ilmenite-type GeMgO₃ (R3̄), (0001)-oriented surface, slab thickness = 18.3 Å
functional: HSEsol
ionization potential: 7.2 eV

SnGeSeTe (R3m), (11-20) surface, 4.2 Å film
functional: HSE06@PBE
ionization potential: 4.9 eV

orthorhombic GaO₃Sc (Pnma), (100)-oriented surface, slab thickness = 10.8 Å
functional: PBE
ionization potential: 6.3 eV

rhombohedral ordered Ga₀.₈Al₀.₂P (R3m), (112̄0)-oriented surface, slab thickness = 5.8 Å
functional: PBEsol
ionization potential: 5.5 eV

rhombohedral ordered AlP₀.₅As₀.₅ (R3m), (112̄0)-oriented surface, slab thickness = 7.9 Å
functional: r2SCAN
ionization potential: 5.8 eV

CsCl-type CsI, (110)-oriented surface, slab thickness = 9.6 Å
functional: r2SCAN
ionization potential: 5.1 eV
expt.: CsI (Pm-3m): ionisation energy = 6.4 eV (photoemission threshold)

rhombohedral Al₂CS (R3m), (112̄0)-oriented surface, slab thickness = 6.8 Å
functional: LDA
ionization potential: 4.1 eV

CdGeSrTe₄, thin film exposing the (100) face, ~13 Å thick, indexed on the ordered crystal's axes
functional: PBEsol
ionization potential: 5.4 eV

LiI (P63mc), (10-10) surface, 7.9 Å film
functional: PBE+D3(BJ)
ionization potential: 6.6 eV
expt.: LiI (Fm-3m): ionisation energy = 7.3 eV (photoemission threshold)

monoclinic HfS₄Sn (C2/m), ultrathin sheet, 1-layer slab
functional: PW91
ionization potential: 6.6 eV

monoclinic AlBr₂N₂Nb (Pm), ultrathin sheet, 2 ML
functional: vdW-DF-cx
remark: doubtful
ionization potential: 5.6 eV

MoO₃-II, ultrathin sheet, 1-layer slab
functional: r2SCAN
ionization potential: 8.9 eV
expt.: MoO3 (Pnma): ionisation energy = 9.5 eV